[DFT (LDA)] HfFe4Zr in F-43m, +2% uniaxial strain along [001], other dimensions held: D(E) averaged from about 0.2 eV below to about 0.2 eV above E_F = 1.268 states/eV per atom, spin polarization P close to the Fermi level = -16.58 %, largest single-site spin moment (m_max) = 1.441 Bohr magnetons, spin-orbit-induced magnetic anisotropy energy (positive for an easy axis) = 0.031 meV atom⁻¹, uniaxial magnetocrystalline anisotropy constant K_u (positive for easy axis) = 0.373 MJ/m³, M_orb for the most magnetic atomic species = 0.063 Bohr magnetons
[DFT-PBEsol] Co3Ga2In2 in R-3m: D(E) averaged from about 0.2 eV below to about 0.2 eV above E_F = 0.848 states/eV per atom
[DFT-HSE06] Ba3Al2In4 in C2/m: D(E) averaged from about 0.2 eV below to about 0.2 eV above E_F = 0.384 states/eV per atom
[DFT-r2SCAN] InGa3N3Sb in Cm: D(E) averaged from about 0.2 eV below to about 0.2 eV above E_F = 0.478 states/eV per atom
[DFT-r2SCAN] PdIr3Ge2 in P-6m2: D(E) averaged from about 0.2 eV below to about 0.2 eV above E_F = 0.410 states/eV per atom
[DFT (LDA)] CsCl-type GeTe: D(E) averaged from about 0.2 eV below to about 0.2 eV above E_F = 0.632 states/eV per atom, mean Fermi speed = 9.513 10⁵ m/s
[DFT-PBEsol] RuPtP in F-43m, -0.5% biaxial strain in the (110) plane: D(E) averaged from about 0.2 eV below to about 0.2 eV above E_F = 0.338 states/eV per atom, mean Fermi speed = 8.535 10⁵ m/s, strain energy = 0.928 meV atom⁻¹, mean in-plane stress (negative in compression) = -1.923 GPa
[DFT-PBEsol] ZrMo3 in Immm: D(E) averaged from about 0.2 eV below to about 0.2 eV above E_F = 0.620 states/eV per atom, mean Fermi speed = 6.033 10⁵ m/s
[DFT-PBEsol] Ru3Cu2Al5 in P2/m: D(E) averaged from about 0.2 eV below to about 0.2 eV above E_F = 0.268 states/eV per atom
[WC] 1T''-NbTe2, +4.5% biaxial strain in the (010) plane, other dimensions held: D(E) averaged from about 0.2 eV below to about 0.2 eV above E_F = 0.496 states/eV per atom
[DFT (LDA)] Ta7Ni in Im-3m: D(E) averaged from about 0.2 eV below to about 0.2 eV above E_F = 1.005 states/eV per atom
[SCAN] ZrTaMo4 in Cmmm: D(E) averaged from about 0.2 eV below to about 0.2 eV above E_F = 0.524 states/eV per atom
[DFT-HSE06] CoNiPd2 in P-6m2: D(E) averaged from about 0.2 eV below to about 0.2 eV above E_F = 0.465 states/eV per atom, spin polarization P close to the Fermi level = -48.17 %, largest single-site spin moment (m_max) = 2.068 Bohr magnetons
[LAK] Mn4NiGa5 in P4/mmm: D(E) averaged from about 0.2 eV below to about 0.2 eV above E_F = 0.530 states/eV per atom, spin polarization P close to the Fermi level = -6.24 %, largest single-site spin moment (m_max) = 3.361 Bohr magnetons
[DFT-r2SCAN] Ca3Ga4Si2 in C2/m: D(E) averaged from about 0.2 eV below to about 0.2 eV above E_F = 0.262 states/eV per atom
[DFT-HSE06] Mo2IrAg2Pt3 in Pmm2, -1% uniaxial strain along [001]: D(E) averaged from about 0.2 eV below to about 0.2 eV above E_F = 0.682 states/eV per atom, strain energy = 1.237 meV atom⁻¹, longitudinal stress in uniaxial tension (+) or compression (−) = -2.548 GPa